Compound, Space group, Case, Functional, Remark, Result
RuNiGeSi, P21, +1% uniaxial strain along [010], PBE, -, elastic strain energy 0.584 meV/atom; applied uniaxial stress (σ > 0 for tension) 1.525 GPa
rock-salt lead(II) selenide, "Fm-3m, cubic", "(110) biaxial strain, ε = -0.8%", GFN1-xTB (tight binding), -, elastic strain energy 1.842 meV/atom; average of the two in-plane principal stresses (tension taken as positive) -1.440 GPa
ordered Ba0.5Sr0.5TiO3, "I4mm, tetragonal", "+2% biaxial strain parallel to (100), zero out-of-plane strain", PBEsol, -, elastic strain energy 9.355 meV/atom; average of the two in-plane principal stresses (tension taken as positive) 6.039 GPa
ordered Ge0.5Sn2.5N4, "Pm, monoclinic", strained +1.5% in shear between [001] and [010], PET-OMat-S (machine-learned potential), -, elastic strain energy -0.220 meV/atom; τ_shear 0.402 GPa
low quartz (silicon dioxide), -, under uniaxial strain of +1% in the [0001] direction, SevenNet-l3i5 (machine-learned potential), -, elastic strain energy 0.357 meV/atom; applied uniaxial stress (σ > 0 for tension) 0.856 GPa
WO3, Pbca, +1% uniaxial strain along [001], PET-OMat-S (machine-learned potential), doubtful, elastic strain energy 1.354 meV/atom; applied uniaxial stress (σ > 0 for tension) 2.456 GPa
CaK2C2O6, "R-3m, rhombohedral", "(10-10) biaxial strain, ε = -1%", LDA, -, elastic strain energy 0.962 meV/atom; average of the two in-plane principal stresses (tension taken as positive) -1.202 GPa
GaMo4Se8, "F-43m, cubic", "(111) biaxial strain, ε = +1%", PET-OMat-S (machine-learned potential), -, elastic strain energy 1.875 meV/atom; average of the two in-plane principal stresses (tension taken as positive) 1.371 GPa
ordered GaTe0.5Se0.5, "R3m, rhombohedral", "(0001) biaxial strain, ε = -0.75%", PBE+D3(BJ), -, elastic strain energy 1.008 meV/atom; average of the two in-plane principal stresses (tension taken as positive) -0.712 GPa
rhombohedral BaTiO3, R3m, -1.6% biaxial strain in the (0001) plane, PBE, -, elastic strain energy 6.640 meV/atom; average of the two in-plane principal stresses (tension taken as positive) -4.931 GPa
cubic barium dichloride, "Fm-3m, cubic", under uniaxial strain of +0.5% in the [001] direction, PBE+D3(BJ), -, elastic strain energy 0.106 meV/atom; applied uniaxial stress (σ > 0 for tension) 0.206 GPa
L21 SnFeRu2, -, "(001) biaxial strain, ε = +2.4%", SevenNet-l3i5 (machine-learned potential), -, elastic strain energy 6.435 meV/atom; average of the two in-plane principal stresses (tension taken as positive) 2.880 GPa
B20 cobalt monosilicide, "P2_13, cubic", "(001) biaxial strain, ε = -1.5%", GFN1-xTB (tight binding), -, elastic strain energy 5.721 meV/atom; average of the two in-plane principal stresses (tension taken as positive) -5.532 GPa
ordered GeS0.25Se0.75, "Pm, monoclinic", under uniaxial strain of +2% in the [100] direction, rev-vdW-DF2, -, elastic strain energy 0.554 meV/atom; applied uniaxial stress (σ > 0 for tension) 0.391 GPa
Ni2CoFe, "Cm, monoclinic", "(001) biaxial strain, ε = +1%", MEAM (force field), -, elastic strain energy 1.971 meV/atom; average of the two in-plane principal stresses (tension taken as positive) 2.765 GPa
titania, "Pnma, orthorhombic", strained +1.5% in shear between [100] and [010], Buckingham (force field), doubtful: it relaxed to a cell whose proportions differ from the given one's by over 8%, elastic strain energy 0.244 meV/atom; τ_shear 0.290 GPa
ordered Sn0.5Ge0.5O2, "P2_1/c, monoclinic", "+1.6% biaxial strain parallel to (001), zero out-of-plane strain", PET-MAD-S 1.6 (machine-learned potential), -, elastic strain energy 8.821 meV/atom; average of the two in-plane principal stresses (tension taken as positive) 8.644 GPa
Y2GeSiO7, "Cm, monoclinic", under uniaxial strain of -1.5% in the [001] direction, r²SCAN, -, elastic strain energy 1.172 meV/atom; applied uniaxial stress (σ > 0 for tension) -1.676 GPa
Ni4CoMn3, "Cmmm, orthorhombic", "(001) biaxial strain, ε = +0.8%", PET-OMat-S (machine-learned potential), -, elastic strain energy 1.333 meV/atom; average of the two in-plane principal stresses (tension taken as positive) 2.254 GPa
ordered Sn0.1Si0.4Ge0.5, "I-4m2, tetragonal", under uniaxial strain of +0.5% in the [110] direction, GFN1-xTB (tight binding), -, elastic strain energy 0.132 meV/atom; applied uniaxial stress (σ > 0 for tension) 0.353 GPa
AlGa5P6, "P3m1, trigonal", "(0001) biaxial strain, ε = +0.5%", GFN1-xTB (tight binding), -, elastic strain energy 0.545 meV/atom; average of the two in-plane principal stresses (tension taken as positive) 0.764 GPa
NbZrN2, "P4/mmm, tetragonal", "(001) biaxial strain, ε = +1.2%", r²SCAN, doubtful, elastic strain energy 6.342 meV/atom
ordered Ta0.5Nb0.5As0.5P0.5, "Imm2, orthorhombic", under uniaxial strain of +2% in the [100] direction, PET-OMat-S (machine-learned potential), -, elastic strain energy 4.114 meV/atom; applied uniaxial stress (σ > 0 for tension) 3.984 GPa
ordered In0.875Al0.125P0.875As0.125, "Pm, monoclinic", "(001) biaxial strain, ε = +1%", MACE-MPA-0 (machine-learned potential), -, elastic strain energy 2.206 meV/atom; average of the two in-plane principal stresses (tension taken as positive) 1.335 GPa
Ag3Li, "I4/mmm, tetragonal", "(001) biaxial strain, ε = +1.5%", SevenNet-0 (machine-learned potential), -, elastic strain energy 0.929 meV/atom; average of the two in-plane principal stresses (tension taken as positive) 0.523 GPa
InAl2N3, Cmc21, +0.75% uniaxial strain along [001], r²SCAN, -, elastic strain energy 0.500 meV/atom; applied uniaxial stress (σ > 0 for tension) 1.921 GPa
tetragonal perovskite lead titanium oxide, -, under uniaxial strain of -0.8% in the [001] direction, PBE, -, elastic strain energy 0.171 meV/atom; applied uniaxial stress (σ > 0 for tension) -0.218 GPa
InBi, Pmmn, -2% biaxial strain in the (001) plane, RPBE+D3, doubtful: it includes the strain energy of another functional's geometry, elastic strain energy 19.30 meV/atom
ordered Sc0.5In0.5N, "P4/mmm, tetragonal", under uniaxial strain of -0.5% in the [001] direction, r²SCAN, -, elastic strain energy 0.274 meV/atom; applied uniaxial stress (σ > 0 for tension) -1.247 GPa
PbSi2C3, "P6_3mc, hexagonal", "(11-20) biaxial strain, ε = +1.5%", PBEsol, -, elastic strain energy 6.852 meV/atom; average of the two in-plane principal stresses (tension taken as positive) 5.771 GPa
3C-germanium carbide, -, "+2% biaxial strain parallel to (001), zero out-of-plane strain", PBEsol, -, elastic strain energy 12.26 meV/atom; average of the two in-plane principal stresses (tension taken as positive) 8.065 GPa
LaLuSi2O7, C2, +6.75% shear strain between [100] and [010], r²SCAN, -, elastic strain energy 9.023 meV/atom; τ_shear 3.206 GPa